{"formula": "InGaSSe", "sg": "R3m", "case": "Cd substituting for In, 1 in 7", "xc": "PBE+D3(BJ)", "energy of substitution [eV]": 0.97}
{"formula": "Sc3InAlN5", "sg": "R3m", "xc": "PBEsol", "elastic constant C13 [GPa]": 99.72, "elastic constant C33 [GPa]": 439.0, "elastic constant C44 [GPa]": 127.5, "Poisson's ratio (Voigt–Reuss–Hill average)": 0.230}
{"formula": "(101)-oriented ThCr2Si2-type Rh₂BaAs₂ surface", "sg": "I4/mmm", "case": "3.8 Å film", "xc": "PET-OMAD-S (machine-learned potential)", "surface formation energy [J m⁻²]": 1.02}
{"formula": "K2O6BrCl", "sg": "R3m", "case": "Se substituting for Cl, 1 in 4", "xc": "HSE06@PBE", "calculated largest energy gap near the Fermi level [eV]": 3.571, "calculated energy gap between occupied and unoccupied states [eV]": 1.359, "cell spin magnetic moment [μ_B]": 1, "maximum spin magnetic moment on a single atom [μ_B]": 0.131}
{"formula": "HZO", "sg": "P-4m2", "case": "V(Hf)×, 24-atom cell", "xc": "PBE", "cell spin magnetic moment [μ_B]": 4, "maximum spin magnetic moment on a single atom [μ_B]": 0.626}
{"formula": "Mo₂W", "sg": "P-3m1", "case": "Ta(W), 1 in 9", "xc": "PBE", "remark": "doubtful: it includes the strain energy of another functional's geometry", "energy of substitution [eV]": -0.47}
{"formula": "(010)-oriented TiWO₄ surface", "sg": "Cmmm", "case": "10.4 Å film", "xc": "LDA", "vacuum work function [eV]": 5.11}
{"formula": "Ga₃InAs₂Sb₂", "sg": "Pm", "xc": "PBE+D3(BJ)", "electronic density of states near the Fermi level (within about 0.4 eV) [states/eV per atom]": 0.097}
{"formula": "CuZnSe2", "sg": "R3m", "case": "Ga substituting for Cu, 1 in 7", "xc": "SCAN", "electronic density of states near the Fermi level (within about 0.4 eV) [states/eV per atom]": 0.426}
{"formula": "(110)-oriented CsCl-type NiBe surface", "case": "7.3 Å film", "xc": "WC", "remark": "doubtful: it includes the strain energy of another functional's geometry", "surface formation energy [J m⁻²]": 2.59}
{"formula": "MoTaSe₄", "case": "freestanding sheet", "xc": "PBEsol", "average nearest-neighbour interatomic distance [Å]": 2.542, "thickness d from the bottommost to the topmost atom [Å]": 3.340, "unit-cell parameter a [Å]": 3.352, "unit cell dimension b [Å]": 5.812, "average nearest-neighbor distance around Se (CN = 3) [Å]": 2.552}
{"formula": "1T-hafnium disulfide", "xc": "PBE+D3(BJ)", "average volume per atom [Å³/atom]": 21.5}
{"formula": "CoFe₃B₄", "sg": "Pm", "xc": "r2SCAN", "electronic density of states near the Fermi level (within about 0.4 eV) [states/eV per atom]": 0.601, "spin polarization near the Fermi level [%]": -32.82, "maximum spin magnetic moment on a single atom [μ_B]": 1.971}
{"formula": "Ga₂InAs₃", "sg": "P3m1", "case": "Zn(Ga) (site 2 of 2), 1 in 8", "xc": "RPBE", "calculated energy gap between occupied and unoccupied states [eV]": 0.000}
{"formula": "W₃TaSi₈", "sg": "P4/mmm", "case": "Cᵢ×, 24-atom cell", "xc": "PBEsol", "electronic density of states near the Fermi level (within about 0.4 eV) [states/eV per atom]": 0.257}
{"formula": "(0001)-oriented AlZr₃ surface", "sg": "P6₃/mmc", "case": "5.0 Å film", "xc": "optB86b-vdW", "vacuum work function [eV]": 4.16}
{"formula": "AlGaSc₂N₄", "sg": "P3m1", "xc": "HSEsol", "calculated band gap E_g [eV]": 3.96}
{"formula": "(0001)-oriented Ga₃Ni₂ surface", "sg": "P-3m1", "case": "4.9 Å film", "xc": "PBEsol", "remark": "doubtful: it includes the strain energy of another functional's geometry", "surface formation energy [J m⁻²]": 1.53}
{"formula": "GeAsSe", "case": "sheet", "xc": "HSE06", "CBM depth below vacuum [eV]": 3.42}
{"formula": "TaZrS₄", "case": "V(Zr)× in a sheet, 36-atom cell", "xc": "PW91", "vacuum work function [eV]": 5.45}
{"formula": "GST124", "sg": "R3m", "case": "freestanding sheet, 1 layer", "xc": "HSE06", "calculated band gap E_g [eV]": 0.66}
{"formula": "(11-20)-oriented HgCd₄SSe₄ surface", "sg": "R3m", "case": "4.3 Å film", "xc": "PBEsol", "average nearest-neighbour interatomic distance [Å]": 2.534, "film thickness measured between the outermost atomic centers [Å]": 2.725, "shortest interatomic distance [Å]": 2.450}
{"formula": "(110)-oriented copper monotelluride surface", "sg": "Fm-3m", "case": "7.6 Å film", "xc": "PBEsol", "surface formation energy [J m⁻²]": 0.69}
{"formula": "C54 TiSi2", "sg": "Fddd", "case": "(010) surface, 4.1 Å film", "xc": "PBE", "electronic density of states near the Fermi level (within about 0.2 eV) [states/eV per atom]": 0.769}
{"formula": "(010)-oriented GeSi₅ surface", "sg": "Imm2", "case": "5.8 Å film, hydrogen-capped", "xc": "PBE0@PBE", "calculated band gap E_g [eV]": 2.78}
{"formula": "(100)-oriented Ti₂LaKO₆ surface", "sg": "I-42m", "case": "8.2 Å film", "xc": "PBEsol", "CBM depth below vacuum [eV]": 3.78}
{"formula": "GaInN₂", "sg": "P3m1", "case": "V(N)× (site 2 of 6), 36-atom cell", "xc": "PBEsol", "average outward movement of the atoms coordinating the defect site [Å]": -0.064, "largest atomic shift in the host crystal [Å]": 0.196}
{"formula": "TiGeSi₂O₈", "sg": "Immm", "case": "V(Si)×, 36-atom cell, from the pure elements", "xc": "r2SCAN", "defect formation enthalpy ΔH_f [eV]": 14.57}
{"formula": "Mo2CuNiAl8", "sg": "P4/mmm", "xc": "SevenNet-l3i5 (machine-learned potential)", "average volume per atom [Å³/atom]": 17.5}
{"formula": "β-tin Si", "sg": "I41/amd", "xc": "PBEsol", "unit-cell parameter a [Å]": 4.780, "c [Å]": 2.632}
{"formula": "GeSi2O6", "sg": "C2", "case": "neutral Li interstitial, 36-atom cell, from the pure elements", "xc": "PBE+D3(BJ)", "remark": "doubtful: it includes the strain energy of another functional's geometry", "defect formation enthalpy ΔH_f [eV]": -0.45}
{"formula": "Ti₈Si₇Ge", "sg": "C2/m", "case": "V(Si)× (site 1 of 5), 32-atom cell, from the pure elements", "xc": "PBEsol", "defect formation enthalpy ΔH_f [eV]": 2.25}